Computed values

- CoFe in Pm-3m, (110) surface, 3.9 Å film: EAM (force field) surface energy per unit area 1.75 J/m^2
- Pd2Zn in Pnma, (010) surface, 4.2 Å film: PET-OMat-S (machine-learned potential) surface energy per unit area 1.29 J/m^2
- platinum (Pt), (111) surface, 20.6 Å film: MEAM (force field) surface energy per unit area 1.71 J/m^2 [experiment: Pt (Fm-3m): mean surface energy = 2.28 J/m² (solid at melting point)]
- lanthanum hexaboride (LaB₆) in #221, (111) surface, 7.2 Å film: DFT (PBE) (remark: doubtful: it includes the strain energy of another functional's geometry) surface energy per unit area 1.59 J/m^2
- (100) Ni₄GeSi surface in #31, 3.7 Å film: DFT (PBEsol) surface energy per unit area 2.02 J/m^2
- (010) HfWO₄ surface in #65, 6.9 Å film: r2SCAN meta-GGA (remark: doubtful: it includes the strain energy of another functional's geometry) surface energy per unit area 1.05 J/m^2
- (001) rutile-type silica surface, 5.4 Å film: PW91 (remark: doubtful: it includes the strain energy of another functional's geometry) surface energy per unit area 0.73 J/m^2 [experiment: SiO2 (phase not stated): mean surface energy = 0.3 J/m²]
- MoGeSi in I4mm, (110) surface, 11.6 Å film: DFT-LDA (remark: doubtful: it includes the strain energy of another functional's geometry) surface energy per unit area 2.26 J/m^2